Within optB88-vdW//rev-vdW-DF2, the elementary step AlH₃F* + * → AlH₃* + F* on Ru(0001) (remark: this method puts whole depositions too far uphill) is found to have a ΔE of reaction with adsorbates at infinite separation of 1.83 eV.

Within optB88-vdW//rev-vdW-DF2, the reaction MoBr4* → MoBr3* + Br* on Mo(321) (remark: this method puts whole depositions too far uphill) is found to have a ΔE of reaction with adsorbates at infinite separation of -0.33 eV.